SnAs₂O₆ (space group No. 162), temperature: 300 by Boltzmann equation in PET-MAD, on a structure that the potential relaxed and DFT didn't -> share of the lattice thermal conductivity that is tunnelling between modes at 300 K by the Boltzmann equation in a learned potential 11 %, share of the heat-carrying phonons' scattering that is by four-phonon collisions at 300 K by the Boltzmann equation in a learned potential 6 %, free path beyond which half of the heat is carried at 300 K by the Boltzmann equation in a learned potential 4.8 nm
Ga₂PbO₄ (space group No. 40), temperature: 300 by Boltzmann equation in PET-MAD, on a structure that the potential relaxed and DFT didn't -> share of the lattice thermal conductivity that is tunnelling between modes at 300 K by the Boltzmann equation in a learned potential 22 %, share of the heat-carrying phonons' scattering that is by four-phonon collisions at 300 K by the Boltzmann equation in a learned potential 27 %, free path beyond which half of the heat is carried at 300 K by the Boltzmann equation in a learned potential 5.5 nm
ThSmN₂Cl (space group No. 156), temperature: 300 by Boltzmann equation in PET-OMat, on a structure that the potential relaxed and DFT didn't -> share of the lattice thermal conductivity that is tunnelling between modes at 300 K by the Boltzmann equation in a learned potential 1 %, share of the heat-carrying phonons' scattering that is by four-phonon collisions at 300 K by the Boltzmann equation in a learned potential 11 %, free path beyond which half of the heat is carried at 300 K by the Boltzmann equation in a learned potential 27.5 nm
ThK₂P₂ (space group No. 164), temperature: 300 by Boltzmann equation in PET-MAD, on a structure that the potential relaxed and DFT didn't -> share of the lattice thermal conductivity that is tunnelling between modes at 300 K by the Boltzmann equation in a learned potential 2 %, share of the heat-carrying phonons' scattering that is by four-phonon collisions at 300 K by the Boltzmann equation in a learned potential 18 %, free path beyond which half of the heat is carried at 300 K by the Boltzmann equation in a learned potential 40.6 nm
InNaK₂P₂ (space group No. 72), temperature: 300 by Boltzmann equation in PET-MAD, on a structure that the potential relaxed and DFT didn't -> share of the lattice thermal conductivity that is tunnelling between modes at 300 K by the Boltzmann equation in a learned potential 7 %, share of the heat-carrying phonons' scattering that is by four-phonon collisions at 300 K by the Boltzmann equation in a learned potential 10 %, free path beyond which half of the heat is carried at 300 K by the Boltzmann equation in a learned potential 19.4 nm
UCs₂O₄ (space group No. 139), temperature: 300 by Boltzmann equation in PET-OMat, on a structure that the potential relaxed and DFT didn't -> share of the lattice thermal conductivity that is tunnelling between modes at 300 K by the Boltzmann equation in a learned potential 5 %, share of the heat-carrying phonons' scattering that is by four-phonon collisions at 300 K by the Boltzmann equation in a learned potential 11 %, free path beyond which half of the heat is carried at 300 K by the Boltzmann equation in a learned potential 12.8 nm
marcasite-type OsP₂ (space group No. 58), temperature: 300, grain: 50 by Boltzmann equation in PET-MAD, on a structure that the potential relaxed and DFT didn't -> share of the lattice thermal conductivity that is tunnelling between modes at 300 K by the Boltzmann equation in a learned potential 0.0 %, share of the heat-carrying phonons' scattering that is by four-phonon collisions at 300 K by the Boltzmann equation in a learned potential 2 %, free path beyond which half of the heat is carried at 300 K by the Boltzmann equation in a learned potential 174.9 nm, mean lattice thermal conductivity in grains of 50 nm at 300 K by the Boltzmann equation in a learned potential 11.85 W/(m K)
MgAgNaTe₂ (space group No. 156), temperature: 300 by Boltzmann equation in PET-MAD, on a structure that the potential relaxed and DFT didn't -> share of the lattice thermal conductivity that is tunnelling between modes at 300 K by the Boltzmann equation in a learned potential 7 %, share of the heat-carrying phonons' scattering that is by four-phonon collisions at 300 K by the Boltzmann equation in a learned potential 17 %, free path beyond which half of the heat is carried at 300 K by the Boltzmann equation in a learned potential 8.9 nm
HfSrNa₂O₄ (space group No. 13), temperature: 300 by Boltzmann equation in PET-MAD, on a structure that the potential relaxed and DFT didn't -> share of the lattice thermal conductivity that is tunnelling between modes at 300 K by the Boltzmann equation in a learned potential 9 %, share of the heat-carrying phonons' scattering that is by four-phonon collisions at 300 K by the Boltzmann equation in a learned potential 11 %, free path beyond which half of the heat is carried at 300 K by the Boltzmann equation in a learned potential 21.3 nm
YBO₃ (space group No. 15), temperature: 300 by Boltzmann equation in PET-MAD, on a structure that the potential relaxed and DFT didn't -> share of the lattice thermal conductivity that is tunnelling between modes at 300 K by the Boltzmann equation in a learned potential 7 %, share of the heat-carrying phonons' scattering that is by four-phonon collisions at 300 K by the Boltzmann equation in a learned potential 4 %, free path beyond which half of the heat is carried at 300 K by the Boltzmann equation in a learned potential 49.7 nm
SrBa₂GeO (space group No. 62), temperature: 300 by Boltzmann equation in PET-MAD, on a structure that the potential relaxed and DFT didn't -> share of the lattice thermal conductivity that is tunnelling between modes at 300 K by the Boltzmann equation in a learned potential 19 %, share of the heat-carrying phonons' scattering that is by four-phonon collisions at 300 K by the Boltzmann equation in a learned potential 8 %, free path beyond which half of the heat is carried at 300 K by the Boltzmann equation in a learned potential 10.4 nm
ZnYLiN₂ (space group No. 156), temperature: 300 by Boltzmann equation in PET-MAD, on a structure that the potential relaxed and DFT didn't -> share of the lattice thermal conductivity that is tunnelling between modes at 300 K by the Boltzmann equation in a learned potential 2 %, share of the heat-carrying phonons' scattering that is by four-phonon collisions at 300 K by the Boltzmann equation in a learned potential 7 %, free path beyond which half of the heat is carried at 300 K by the Boltzmann equation in a learned potential 42.4 nm